Simulation summary

Crystal  Space group  Theory  Result
MoMnCo  Imma  r2SCAN  bulk modulus 217 GPa
Pd3BaNa4F12  Im-3, no. 204  r2SCAN  mean Bader basin volume (Na) 7.4 Å³; mean Bader basin volume (Ba) 23.0 Å³; mean Bader basin volume (Pd) 17.7 Å³; mean Bader basin volume (F) 13.9 Å³
HfFeNaS3  P-1, no. 2  r2SCAN shifted to the HSE06 gap  refractive index at 589 nm (at 13° from c) 2.49; refractive index at 589 nm (at 13° from b) 2.50; refractive index at 589 nm (at 31° from a) 3.27
H2TeO4  Pc, no. 7  r2SCAN+rVV10  electron mass (at 6° from c) 0.54 m_e; electron mass (along b) 0.59 m_e; electron mass (at 6° from the normal to the bc plane) 0.68 m_e
InCuGd  P-62m, no. 189  r2SCAN  elastic constant (C11) 135 GPa; elastic constant (C12) 42.5 GPa; elastic constant (C13) 65.1 GPa; elastic constant (C33) 107 GPa; elastic constant (C44) 59.9 GPa
Zn2LaSb2  P-3m1, no. 164  r2SCAN+rVV10  mean Bader basin volume (La) 24.4 Å³; mean Bader basin volume (Zn) 18.1 Å³; mean Bader basin volume (Sb) 34.8 Å³
OsSrLi3N3  R-3, no. 148  HSE06  sizes of the largest moments within atomic spheres (Os) 0.44 μB
CuMgZnF6  P42nm  r2SCAN+U  volume 11.2 Å³ per atom
Mo4W3Nb4  C2/m, no. 12  r2SCAN  bulk modulus 249 GPa
Na6(PO4)2·H2O  C2/c, no. 15  r2SCAN  electron mass (at 31° from the normal to the ab plane) 0.49 m_e; electron mass (along b) 0.50 m_e; electron mass (at 31° from a) 0.51 m_e
IrRu2Cr  P4/mmm, no. 123  r2SCAN  interband ε2 (0.5 eV) 62; interband ε2 (0.75 eV) 49; interband ε2 (1 eV) 65; interband ε2 (1.25 eV) 59; interband ε2 (1.5 eV) 39; interband ε2 (2 eV) 39
HfF4·3H2O  P21/c, no. 14  r2SCAN+rVV10  energy above hull 0.0 meV/atom; cohesive energy 4.51 eV/atom; density 4.05 g/cm³; formation energy with spin-orbit coupling -2.169 eV/atom